| formula | symmetry | method | result |
|---|---|---|---|
| roterbärite (BiCuPdSe3) | - | DFT-HSE06 | lattice thermal conductivity in its best direction at 300 K by the Boltzmann equation in HSE06 2.18 W/(m K); rise in the lattice thermal conductivity in HSE06 at 300 K with one isotope of each element 0.92 % |
| CaSi2O5 | Pbam, #55 | DFT-HSE06 | lattice thermal conductivity along a at 300 K by the Boltzmann equation in HSE06 11.96 W/(m K); lattice thermal conductivity along b at 300 K by the Boltzmann equation in HSE06 19.08 W/(m K); lattice thermal conductivity along c at 300 K by the Boltzmann equation in HSE06 14.77 W/(m K); free path beyond which half of the heat is carried at 300 K by the Boltzmann equation in HSE06 56.5 nm; mean lattice thermal conductivity with one isotope of each element at 300 K by the Boltzmann equation in HSE06 15.49 W/(m K); share of the heat-carrying phonons' scattering that is by four-phonon collisions at 300 K by the Boltzmann equation in HSE06 2.9 % |